Simulation summary

Q: What does r2SCAN meta-GGA give for ThPdIn in P$\bar{6}$2m (element: Pd)?
A: The average Pd 3d5/2 screening shift is 0.65 eV.